Relaxed structures from a DFT study of Fe at the coincidence interface of Mo(001) with TiN(001)

They can include metastable forms and reference structures, such as a clean host or a free molecule. Learned potentials proposed many of the starting structures, and made any amorphous part.

A periodic cell (FeMo73N36Ti36, net moment 2.7 μB), relaxed in r2SCAN with the first 26 atoms held:
146
Lattice="6.3013 6.3013 0 -6.3013 6.3013 0 -0.3913 -0.3913 23.6406" pbc="T T T"
Ti 0.128 2.231 19.224
N -2.032 6.373 19.151
Ti 2.118 4.221 19.257
N -4.114 4.291 19.339
Ti 0.077 6.375 19.267
Ti -2.03 8.482 19.267
Ti 2.101 8.51 19.252
Ti 0.106 10.506 19.252
Ti -2.035 4.213 19.351
N 0.045 4.298 19.352
N 4.235 4.281 19.358
N 2.178 6.338 19.358
Ti -4.191 6.37 19.351
Ti 4.269 6.372 19.354
N 0.043 8.448 19.354
N -4.107 8.45 19.352
N 0.029 0.049 19.465
N -2.054 2.132 19.465
Mo -3.588 4.816 21.495
Mo -0.289 4.812 21.5
Mo 2.977 5.08 21.509
Mo -3.592 8.115 21.5
Mo -0.277 8.128 21.508
Mo -0.518 1.585 21.584
Mo 3.044 7.966 21.555
Mo -0.438 11.449 21.555
Mo 0.068 2.171 0.989
Mo -3.088 5.318 0.979
Mo 0.055 5.322 0.974
Mo 3.194 5.297 0.981
Mo -3.082 8.459 0.976
Mo 0.048 8.453 0.974
Mo 3.192 8.469 0.997
Mo 0.065 11.596 0.996
Mo -1.521 3.745 2.528
Mo 1.635 3.738 2.52
Mo -4.661 6.883 2.528
Mo -1.518 6.887 2.512
Mo 1.624 6.885 2.53
Mo -1.52 10.029 2.53
Mo 1.631 10.035 2.538
Mo 4.78 6.883 2.576
Mo 0.058 2.162 4.112
Mo -3.094 5.311 4.136
Mo 0.056 5.321 4.128
Mo 3.206 5.309 4.136
Mo -3.085 8.461 4.13
Mo 0.056 8.461 4.141
Mo 3.197 8.462 4.138
Mo 0.057 11.602 4.137
Mo -1.527 3.744 5.672
Mo 1.641 3.746 5.669
Mo -4.663 6.877 5.67
Mo -1.522 6.884 5.701
Mo 1.637 6.883 5.704
Mo 4.771 6.876 5.688
Mo -1.522 10.042 5.704
Mo 1.634 10.039 5.707
Mo 0.058 2.162 7.172
Mo -3.091 5.313 7.289
Mo 0.058 5.344 7.29
Mo 3.208 5.309 7.285
Mo -3.061 8.463 7.289
Mo 0.055 8.46 7.255
Mo 3.176 8.462 7.29
Mo 0.058 11.581 7.291
Mo -1.376 3.597 8.741
Mo 1.495 3.598 8.739
Mo -4.807 7.027 8.739
Mo 4.923 7.026 8.743
Mo -1.61 6.796 8.88
Mo 1.727 6.79 8.877
Mo -1.615 10.132 8.879
Mo 1.731 10.133 8.875
Mo 0.064 8.468 9.979
Fe 0.063 2.159 10.632
Mo 0.062 5.673 10.62
Mo -2.743 8.465 10.612
Mo 2.853 8.461 10.615
Mo 0.058 11.259 10.613
Mo -2.185 4.398 10.986
Mo 2.297 4.405 10.989
Mo -4.007 6.218 10.986
Mo 4.12 6.222 10.994
Ti 0.06 8.463 12.546
N 0.059 6.35 12.822
N -2.055 8.463 12.818
N 2.172 8.46 12.835
N 0.056 10.575 12.836
N 0.055 2.157 12.92
Ti 0.057 0.125 12.978
Ti -1.979 2.161 12.979
Ti 2.093 2.163 12.981
Ti -4.207 4.197 13.006
Ti 0.06 4.195 12.982
N -2.045 4.264 13.007
N 2.162 4.265 13.016
N -4.141 6.359 13.007
Ti -1.979 6.425 12.993
Ti 2.098 6.425 13.007
N 4.257 6.36 13.02
Ti -1.98 10.502 13.005
Ti -2.038 4.255 15.04
Ti -4.15 6.365 15.04
N -2.045 6.359 15.036
Ti 0.06 6.389 15.04
Ti -2.015 8.465 15.04
N 0.06 8.464 15.033
N -2.054 2.161 15.088
Ti 0.058 2.161 15.131
N -4.14 4.265 15.066
N 0.056 4.275 15.075
Ti 2.152 4.255 15.058
N 4.259 4.266 15.067
N -6.243 6.351 15.088
N 2.163 6.362 15.067
Ti 4.267 6.368 15.06
N -4.129 8.46 15.074
Ti 2.132 8.465 15.066
Ti 0.059 10.536 15.066
Ti 0.042 0.056 17.244
Ti -2.047 2.144 17.244
N 0.056 2.161 17.196
Ti -4.126 4.279 17.175
N -2.044 4.25 17.206
Ti 0.039 4.283 17.195
N 2.159 4.262 17.183
Ti 4.261 4.287 17.194
N -4.155 6.361 17.206
Ti -2.049 6.356 17.182
N 0.065 6.365 17.179
Ti 2.182 6.364 17.193
N 4.262 6.366 17.225
Ti -4.122 8.443 17.194
N -2.039 8.471 17.178
Ti 0.046 8.45 17.203
N 2.159 8.464 17.182
N 0.059 10.563 17.181
Mo -1.913 6.493 22.949
Mo 1.241 3.344 22.991
Mo -1.91 3.368 23.028
Mo -5.038 6.496 23.027
Mo 1.223 6.498 22.991
Mo -1.907 9.629 22.991
Mo 1.232 9.637 23.001
Mo 4.384 6.488 23.177

A slab (FeMo74N36Ti36, net moment 2.8 μB), relaxed in r2SCAN with the first 26 atoms held:
147
Lattice="6.3013 6.3013 0 -6.3013 6.3013 0 0 0 35.49" pbc="T T F"
Ti 0.128 2.231 12.841
N -2.032 6.373 12.768
Ti 2.118 4.221 12.874
Ti 0.077 6.375 12.884
Ti -2.03 8.482 12.884
Ti 2.101 8.51 12.869
Ti 0.106 10.506 12.869
Ti -2.035 4.213 12.968
N -4.114 4.291 12.956
N 0.045 4.298 12.969
N 4.235 4.281 12.975
N 2.178 6.338 12.975
Ti -4.191 6.37 12.968
Ti 4.269 6.372 12.971
N 0.043 8.448 12.971
N -4.107 8.45 12.969
N 0.029 0.049 13.082
N -2.054 2.132 13.082
Mo -3.588 4.816 15.112
Mo -0.289 4.812 15.117
Mo 2.977 5.08 15.126
Mo -3.592 8.115 15.117
Mo -0.277 8.128 15.126
Mo -0.518 1.585 15.201
Mo 3.044 7.966 15.172
Mo -0.438 11.449 15.172
N 0.052 2.156 6.526
N -2.043 4.259 6.495
N 2.161 4.264 6.509
N -4.146 6.362 6.495
N 0.057 6.361 6.499
N 4.258 6.361 6.512
N -2.044 8.463 6.499
N 2.162 8.458 6.517
N 0.053 10.567 6.517
Ti 0.056 0.059 6.684
Ti -2.044 2.161 6.684
Ti 2.158 2.158 6.675
Ti -4.143 4.262 6.677
Ti 0.055 4.262 6.675
Ti 4.256 4.261 6.679
Ti -2.044 6.361 6.652
Ti 2.158 6.36 6.679
Ti 0.056 8.46 6.673
N -2.045 6.36 8.646
N 0.056 0.06 8.691
N -2.043 2.16 8.691
Ti 0.06 2.164 8.718
N 2.158 2.157 8.674
N -4.142 4.264 8.68
Ti -2.045 4.257 8.668
N 0.053 4.262 8.674
Ti 2.15 4.254 8.69
N 4.259 4.261 8.679
Ti -4.149 6.361 8.668
Ti 0.061 6.362 8.677
N 2.158 6.362 8.679
Ti 4.259 6.363 8.692
Ti -2.043 8.465 8.676
N 0.055 8.46 8.669
Ti 2.152 8.468 8.702
Ti 0.063 10.557 8.701
Ti 0.039 0.058 10.831
Ti -2.046 2.143 10.833
N 0.057 2.161 10.809
N -2.043 4.249 10.832
Ti -4.121 4.285 10.791
Ti 0.038 4.279 10.782
N 2.155 4.259 10.808
Ti 4.254 4.294 10.809
Ti -2.057 6.348 10.799
N -4.156 6.362 10.831
N 0.064 6.363 10.81
Ti 2.19 6.358 10.807
Ti -4.126 8.443 10.782
N -2.042 8.47 10.811
Ti 0.046 8.452 10.769
N 2.158 8.463 10.813
N 0.058 10.563 10.813
N 4.263 6.367 10.853
Mo 1.242 3.347 16.611
Mo -1.913 6.491 16.563
Mo 1.224 6.498 16.613
Mo -1.906 9.628 16.61
Mo 1.233 9.637 16.623
Mo -1.909 3.366 16.651
Mo -5.039 6.496 16.651
Mo 4.383 6.487 16.802
Mo -3.48 4.924 18.234
Mo -0.338 4.931 18.229
Mo 2.801 4.907 18.235
Mo -3.475 8.068 18.231
Mo -0.343 8.061 18.227
Mo 2.795 8.078 18.248
Mo -0.325 1.779 18.26
Mo -0.327 11.202 18.25
Mo 1.24 3.344 19.787
Mo -1.912 3.351 19.803
Mo -5.056 6.493 19.8
Mo -1.912 6.495 19.768
Mo 1.233 6.492 19.797
Mo 4.389 6.492 19.846
Mo -1.916 9.637 19.787
Mo 1.237 9.644 19.801
Mo -0.336 1.769 21.397
Mo -3.486 4.92 21.383
Mo -0.336 4.919 21.381
Mo 2.812 4.918 21.39
Mo -3.486 8.068 21.385
Mo -0.342 8.069 21.374
Mo 2.813 8.07 21.387
Mo -0.335 11.217 21.391
Mo 1.238 3.345 22.936
Mo -5.064 6.492 22.948
Mo -1.913 3.344 22.961
Mo -1.911 6.492 22.956
Mo 1.237 6.497 22.977
Mo 4.388 6.496 22.959
Mo -1.911 9.644 22.951
Mo 1.239 9.642 22.968
Mo -0.353 1.779 24.535
Mo -3.476 4.903 24.533
Mo -0.347 4.939 24.527
Mo 2.808 4.924 24.54
Mo -3.463 8.062 24.53
Mo -0.331 8.063 24.505
Mo 2.798 8.077 24.521
Mo -0.333 11.201 24.524
Mo -1.924 3.345 26.144
Mo 1.232 3.355 26.059
Mo -5.057 6.487 26.076
Mo -1.893 6.502 26.149
Mo 4.374 6.504 26.09
Mo -1.895 9.626 26.133
Mo 1.232 9.627 26.15
Mo 1.243 6.504 26.174
Mo -0.433 8.111 27.513
Mo -0.248 4.82 27.588
Mo -3.578 5 27.586
Mo 2.934 8.027 27.569
Mo -0.311 11.27 27.621
Mo -0.281 1.769 27.681
Mo 2.797 4.856 27.668
Mo -3.579 8.087 27.656
Fe 4.434 6.444 28.943
Mo 1.304 3.359 29.006
Mo -5.153 6.472 29.008

A slab (FeMo73N36Ti36, net moment 3.3 μB), relaxed in r2SCAN with the first 26 atoms held:
146
Lattice="6.3013 6.3013 0 -6.3013 6.3013 0 0 0 35.49" pbc="T T F"
Ti 0.128 2.231 12.841
N -2.032 6.373 12.768
Ti 2.118 4.221 12.874
Ti 0.077 6.375 12.884
Ti -2.03 8.482 12.884
Ti 2.101 8.51 12.869
Ti 0.106 10.506 12.869
Ti -2.035 4.213 12.968
N -4.114 4.291 12.956
N 0.045 4.298 12.969
N 4.235 4.281 12.975
N 2.178 6.338 12.975
Ti -4.191 6.37 12.968
Ti 4.269 6.372 12.971
N 0.043 8.448 12.971
N -4.107 8.45 12.969
N 0.029 0.049 13.082
N -2.054 2.132 13.082
Mo -3.588 4.816 15.112
Mo -0.289 4.812 15.117
Mo 2.977 5.08 15.126
Mo -3.592 8.115 15.117
Mo -0.277 8.128 15.126
Mo -0.518 1.585 15.201
Mo 3.044 7.966 15.172
Mo -0.438 11.449 15.172
N 0.052 2.156 6.526
N -2.043 4.259 6.495
N 2.16 4.264 6.509
N -4.146 6.362 6.495
N 0.057 6.362 6.499
N 4.257 6.361 6.512
N -2.044 8.463 6.499
N 2.162 8.458 6.517
N 0.053 10.567 6.517
Ti 0.056 0.059 6.685
Ti -2.045 2.161 6.684
Ti 2.158 2.158 6.675
Ti -4.143 4.263 6.677
Ti 0.055 4.262 6.675
Ti 4.256 4.261 6.679
Ti -2.044 6.361 6.652
Ti 2.158 6.36 6.679
Ti 0.056 8.46 6.673
N -2.045 6.361 8.646
N 0.056 0.06 8.691
N -2.043 2.16 8.691
Ti 0.06 2.164 8.717
N 2.158 2.157 8.674
N -4.142 4.264 8.68
Ti -2.045 4.257 8.668
N 0.053 4.262 8.674
Ti 2.15 4.254 8.69
N 4.259 4.261 8.679
Ti -4.149 6.361 8.668
Ti 0.061 6.362 8.677
N 2.157 6.363 8.679
Ti 4.259 6.363 8.692
Ti -2.043 8.465 8.676
N 0.055 8.46 8.669
Ti 2.152 8.468 8.702
Ti 0.062 10.557 8.701
Ti 0.039 0.058 10.831
Ti -2.046 2.143 10.833
N 0.057 2.162 10.809
N -2.043 4.249 10.832
Ti -4.121 4.285 10.791
Ti 0.038 4.279 10.782
N 2.155 4.259 10.808
Ti 4.254 4.294 10.808
Ti -2.057 6.348 10.799
N -4.156 6.362 10.831
N 0.064 6.363 10.81
Ti 2.19 6.358 10.807
Ti -4.126 8.443 10.782
N -2.042 8.47 10.811
Ti 0.046 8.452 10.77
N 2.158 8.463 10.813
N 0.058 10.563 10.813
N 4.263 6.367 10.853
Mo 1.242 3.347 16.614
Mo -1.914 6.491 16.564
Mo 1.224 6.498 16.614
Mo -1.906 9.628 16.612
Mo 1.232 9.637 16.626
Mo -1.909 3.366 16.653
Mo -5.039 6.496 16.652
Mo 4.384 6.487 16.807
Mo -3.48 4.924 18.234
Mo -0.338 4.93 18.23
Mo 2.802 4.906 18.234
Mo -3.475 8.068 18.231
Mo -0.343 8.061 18.228
Mo 2.796 8.078 18.247
Mo -0.326 11.201 18.249
Mo -0.325 1.778 18.258
Mo 1.24 3.343 19.794
Mo -1.911 3.351 19.806
Mo -5.054 6.492 19.803
Mo -1.911 6.494 19.77
Mo 1.232 6.49 19.795
Mo -1.915 9.636 19.791
Mo 1.238 9.643 19.808
Mo 4.39 6.491 19.855
Mo -0.336 1.769 21.391
Mo -3.486 4.917 21.379
Mo -0.336 4.92 21.38
Mo 2.812 4.916 21.385
Mo -3.485 8.069 21.381
Mo -0.339 8.066 21.375
Mo 2.814 8.068 21.384
Mo -0.335 11.216 21.387
Mo 1.239 3.343 22.942
Mo -1.912 6.492 22.948
Mo -1.913 3.341 22.962
Mo -5.064 6.488 22.956
Mo 1.24 6.496 22.974
Mo 4.39 6.492 22.975
Mo -1.911 9.644 22.956
Mo 1.239 9.64 22.98
Mo -0.351 1.764 24.527
Mo -3.487 4.903 24.523
Mo -0.345 4.935 24.528
Mo 2.82 4.931 24.527
Mo -3.47 8.063 24.527
Mo -0.327 8.071 24.516
Mo 2.803 8.073 24.516
Mo -0.335 11.203 24.522
Mo -1.931 3.334 26.133
Mo 1.239 3.352 26.064
Mo -5.062 6.471 26.1
Mo -1.903 6.491 26.133
Mo 4.379 6.491 26.142
Mo -1.893 9.635 26.129
Mo 1.239 6.518 26.171
Mo 1.24 9.647 26.191
Mo -0.476 8.026 27.529
Mo 2.933 8.033 27.524
Mo -0.288 1.821 27.621
Mo -0.273 4.832 27.587
Mo 2.748 4.821 27.589
Mo -3.49 5.007 27.571
Mo -3.528 8.119 27.621
Mo -0.326 11.299 27.569
Fe -5.061 6.545 28.936
Mo 1.24 3.277 28.987

A slab (FeMo73N36Ti36, net moment 2.9 μB), relaxed in r2SCAN with the first 26 atoms held:
146
Lattice="6.3013 6.3013 0 -6.3013 6.3013 0 0 0 35.49" pbc="T T F"
Ti 0.128 2.231 12.841
N -2.032 6.373 12.768
Ti 2.118 4.221 12.874
Ti 0.077 6.375 12.884
Ti -2.03 8.482 12.884
Ti 2.101 8.51 12.869
Ti 0.106 10.506 12.869
Ti -2.035 4.213 12.968
N -4.114 4.291 12.956
N 0.045 4.298 12.969
N 4.235 4.281 12.975
N 2.178 6.338 12.975
Ti -4.191 6.37 12.968
Ti 4.269 6.372 12.971
N 0.043 8.448 12.971
N -4.107 8.45 12.969
N 0.029 0.049 13.082
N -2.054 2.132 13.082
Mo -3.588 4.816 15.112
Mo -0.289 4.812 15.117
Mo 2.977 5.08 15.126
Mo -3.592 8.115 15.117
Mo -0.277 8.128 15.126
Mo -0.518 1.585 15.201
Mo 3.044 7.966 15.172
Mo -0.438 11.449 15.172
N 0.052 2.156 6.526
N -2.043 4.259 6.495
N 2.161 4.264 6.509
N -4.146 6.362 6.495
N 0.057 6.362 6.499
N 4.258 6.362 6.512
N -2.044 8.463 6.498
N 2.162 8.458 6.517
N 0.053 10.567 6.517
Ti 0.056 0.059 6.684
Ti -2.044 2.161 6.684
Ti 2.158 2.158 6.675
Ti -4.143 4.262 6.677
Ti 0.055 4.262 6.675
Ti 4.256 4.261 6.679
Ti -2.045 6.361 6.652
Ti 2.158 6.36 6.679
Ti 0.056 8.46 6.673
N -2.045 6.361 8.646
N 0.056 0.06 8.691
N -2.043 2.16 8.691
Ti 0.06 2.164 8.718
N -4.142 4.264 8.68
Ti -2.045 4.257 8.668
N 0.053 4.262 8.674
Ti 2.15 4.254 8.69
N 4.259 4.261 8.679
Ti -4.149 6.361 8.668
Ti 0.061 6.362 8.676
N 2.158 6.363 8.679
Ti 4.259 6.363 8.692
N -4.143 8.458 8.674
Ti -2.043 8.465 8.676
N 0.055 8.46 8.669
Ti 2.152 8.468 8.702
Ti 0.062 10.557 8.701
Ti 0.039 0.058 10.831
Ti -2.046 2.143 10.833
N 0.057 2.162 10.809
N -2.043 4.249 10.832
Ti -4.121 4.285 10.79
Ti 0.038 4.279 10.782
N 2.156 4.259 10.807
Ti 4.254 4.294 10.809
Ti -2.057 6.348 10.799
N -4.156 6.362 10.831
N 0.064 6.363 10.81
Ti 2.19 6.358 10.807
Ti -4.126 8.443 10.782
N -2.042 8.47 10.81
Ti 0.047 8.452 10.769
N 2.159 8.463 10.813
N 0.058 10.563 10.813
N 4.263 6.367 10.853
Mo 1.242 3.347 16.614
Mo -1.913 6.491 16.562
Mo 1.224 6.499 16.612
Mo -1.906 9.628 16.608
Mo 1.232 9.637 16.622
Mo -1.91 3.366 16.652
Mo -5.04 6.496 16.651
Mo 4.383 6.487 16.806
Mo -3.481 4.925 18.235
Mo -0.338 4.93 18.228
Mo 2.8 4.906 18.233
Mo -3.476 8.068 18.23
Mo -0.344 8.061 18.231
Mo 2.795 8.078 18.246
Mo -0.328 11.201 18.249
Mo -0.326 1.778 18.257
Mo 1.238 3.343 19.792
Mo -1.913 3.352 19.802
Mo -5.056 6.492 19.799
Mo -1.913 6.496 19.765
Mo 1.23 6.491 19.794
Mo -1.916 9.636 19.785
Mo 1.236 9.644 19.803
Mo 4.389 6.493 19.854
Mo -0.341 1.77 21.391
Mo -3.488 4.918 21.385
Mo -0.34 4.921 21.378
Mo 2.809 4.916 21.387
Mo -3.488 8.068 21.381
Mo -0.342 8.068 21.389
Mo 2.812 8.069 21.381
Mo -0.338 11.217 21.388
Mo 1.235 3.346 22.944
Mo -5.068 6.491 22.946
Mo -1.914 6.494 22.941
Mo -1.914 9.643 22.947
Mo -1.919 3.342 22.958
Mo 1.236 6.497 22.973
Mo 4.383 6.493 22.975
Mo 1.234 9.64 22.975
Mo -0.363 1.769 24.526
Mo -3.49 4.9 24.521
Mo -0.348 4.936 24.521
Mo 2.81 4.934 24.52
Mo -3.466 8.068 24.524
Mo -0.331 8.068 24.55
Mo 2.8 8.07 24.503
Mo -0.348 11.202 24.522
Mo 1.233 3.348 26.066
Mo -5.07 6.486 26.065
Mo -1.919 6.481 26.108
Mo -1.916 9.653 26.11
Mo -1.932 3.333 26.151
Mo 1.249 6.494 26.158
Mo 4.368 6.504 26.153
Mo 1.251 9.643 26.159
Fe -0.482 8.057 27.5
Mo 2.873 8.071 27.508
Mo -0.249 1.772 27.634
Mo 2.752 4.81 27.593
Mo -0.285 4.868 27.584
Mo -3.544 5.019 27.595
Mo -3.546 8.068 27.649
Mo -0.282 11.28 27.585
Mo 1.246 3.363 28.971
Mo -5.051 6.477 28.969

A slab (FeMo74N36Ti36, net moment 3.1 μB), relaxed in r2SCAN with the first 26 atoms held:
147
Lattice="6.3013 6.3013 0 -6.3013 6.3013 0 0 0 35.49" pbc="T T F"
Ti 0.128 2.231 12.841
N -2.032 6.373 12.768
Ti 2.118 4.221 12.874
Ti 0.077 6.375 12.884
Ti -2.03 8.482 12.884
Ti 2.101 8.51 12.869
Ti 0.106 10.506 12.869
Ti -2.035 4.213 12.968
N -4.114 4.291 12.956
N 0.045 4.298 12.969
N 4.235 4.281 12.975
N 2.178 6.338 12.975
Ti -4.191 6.37 12.968
Ti 4.269 6.372 12.971
N 0.043 8.448 12.971
N -4.107 8.45 12.969
N 0.029 0.049 13.082
N -2.054 2.132 13.082
Mo -3.588 4.816 15.112
Mo -0.289 4.812 15.117
Mo 2.977 5.08 15.126
Mo -3.592 8.115 15.117
Mo -0.277 8.128 15.126
Mo -0.518 1.585 15.201
Mo 3.044 7.966 15.172
Mo -0.438 11.449 15.172
Fe -2.04 4.222 4.722
N 2.163 4.263 6.51
N -4.158 6.372 6.518
N 0.069 6.372 6.522
N 4.257 6.357 6.51
N 2.149 8.444 6.545
N -2.044 8.464 6.499
N 0.05 10.565 6.519
Ti -2.043 2.107 6.621
N 0.065 2.142 6.553
Ti -4.194 4.262 6.626
N -2.044 4.261 6.582
Ti 0.106 4.26 6.621
Ti -2.043 6.411 6.605
Ti 0.061 0.062 6.685
Ti 4.256 4.259 6.68
Ti 2.153 6.364 6.681
Ti -4.147 8.453 6.677
Ti 0.059 8.454 6.676
Ti -2.045 4.255 8.623
N -2.045 6.362 8.637
N 0.058 0.061 8.691
N -2.044 2.158 8.677
Ti 0.047 2.174 8.718
N 2.155 2.155 8.676
N -4.142 4.263 8.67
N 0.054 4.261 8.663
Ti 2.153 4.25 8.695
N 4.259 4.261 8.68
Ti -4.139 6.352 8.671
Ti 0.049 6.351 8.678
N 2.155 6.363 8.679
Ti 4.26 6.359 8.695
Ti -2.044 8.47 8.68
N 0.059 8.457 8.671
Ti 2.166 8.478 8.704
Ti 0.06 10.554 8.706
Ti 0.039 0.059 10.829
Ti -2.045 2.146 10.85
N 0.057 2.161 10.811
N -2.044 4.248 10.822
Ti -4.117 4.284 10.803
Ti 0.034 4.277 10.795
N 2.153 4.26 10.807
Ti 4.253 4.295 10.798
Ti -2.057 6.345 10.805
N -4.157 6.361 10.834
N 0.065 6.362 10.813
Ti 2.19 6.359 10.807
Ti -4.126 8.441 10.781
N -2.042 8.466 10.81
Ti 0.046 8.451 10.77
N 2.159 8.463 10.815
N 0.06 10.564 10.812
N 4.263 6.371 10.851
Mo 1.241 3.346 16.616
Mo -1.914 6.49 16.565
Mo 1.223 6.498 16.614
Mo -1.907 9.627 16.611
Mo 1.231 9.636 16.627
Mo -1.91 3.365 16.652
Mo -5.04 6.495 16.652
Mo 4.382 6.486 16.806
Mo -3.482 4.923 18.234
Mo -0.339 4.929 18.229
Mo 2.8 4.905 18.233
Mo -3.476 8.067 18.232
Mo -0.345 8.06 18.228
Mo 2.793 8.077 18.247
Mo -0.327 1.778 18.258
Mo -0.329 11.2 18.25
Mo 1.238 3.342 19.793
Mo -1.913 3.35 19.804
Mo -5.056 6.491 19.8
Mo -1.914 6.493 19.77
Mo 1.229 6.49 19.797
Mo -1.917 9.635 19.788
Mo 1.236 9.642 19.807
Mo 4.388 6.491 19.854
Mo -0.339 1.767 21.393
Mo -3.489 4.916 21.382
Mo -0.339 4.918 21.38
Mo 2.809 4.914 21.385
Mo -3.489 8.066 21.384
Mo -0.343 8.065 21.375
Mo 2.811 8.067 21.384
Mo -0.338 11.215 21.39
Mo 1.235 3.343 22.943
Mo -5.067 6.489 22.945
Mo -1.917 3.339 22.96
Mo -1.915 6.49 22.951
Mo 1.236 6.494 22.977
Mo 4.385 6.49 22.976
Mo -1.915 9.642 22.954
Mo 1.235 9.639 22.98
Mo -0.361 1.766 24.528
Mo -3.487 4.9 24.528
Mo -0.345 4.933 24.527
Mo 2.811 4.929 24.525
Mo -3.468 8.064 24.528
Mo -0.332 8.065 24.511
Mo 2.799 8.066 24.512
Mo -0.343 11.2 24.527
Mo -1.938 3.331 26.143
Mo 1.235 3.351 26.066
Mo -5.067 6.479 26.065
Mo -1.897 6.5 26.14
Mo 4.362 6.5 26.144
Mo -1.894 9.631 26.137
Mo 1.233 6.508 26.176
Mo 1.235 9.623 26.178
Mo -0.471 8.066 27.526
Mo 2.928 8.065 27.525
Mo -0.251 1.768 27.648
Mo -0.274 4.825 27.593
Mo 2.739 4.813 27.595
Mo -3.559 5.009 27.595
Mo -3.578 8.064 27.648
Mo -0.272 11.313 27.596
Mo 1.232 3.357 28.992
Mo -5.066 6.476 28.99
